- rhombohedral zirconium niobium molybdenum carbide (ZrNbMoC2) (R3m): DFT (PBEsol) electron-phonon resistivity at 300 K 24 μΩ·cm